DFT results

[HSE] CoAgP2S6 (C2): calculated band gap = 1.27 eV